Simulation summary

C18H10Cl2N2O4 [P21/c, #14] (at 2 gigapascals) was studied in r2SCAN+D3(BJ) (remark: without LO-TO splitting), where its top optical phonon equals 3267 cm⁻¹.
Within HSE06, RhPdP [P4/nmm, #129] (remark: without LO-TO splitting) is found to have a top optical phonon of 479 cm⁻¹.
Within SevenNet-0+D3(BJ) (machine-learned potential), C6H6In2F2O4 [P-1, #2] is found to have a lowest optical phonon at the zone centre (negative if imaginary) of 57.45 cm⁻¹.
Ga2Al3PAs4 [Imm2, #44] (constrained to the In2Al3PAs4 lattice) was studied in LAK, where its calculated band gap equals 1.69 eV.
Within GGA-PBEsol, Rh5Cu3 [Cmmm, #65] is found to have a bulk modulus of 238 GPa.
Within PET-MAD-S 1.6 (machine-learned potential), Mg3P2O8 [Cmce, #64] (under biaxial strain of +1% in the (001) plane) is found to have an energy relative to the unstrained cell of 1.396 meV/atom and a mean in-plane stress, positive in tension of 2.198 GPa.
Within r²SCAN, cadmium metastannate [R-3, #148] (constrained to the MgSnO3 lattice) is found to have a mean distance to the nearest neighbour of 2.005 Å and a mean distance from the Cd site to its 6 nearest neighbours of 2.222 Å.
Mg2HgZn2Se5 [I-4m2] was studied in PET-OMat-S+D3(BJ) (machine-learned potential), where its energy of formation equals -0.77 eV per atom.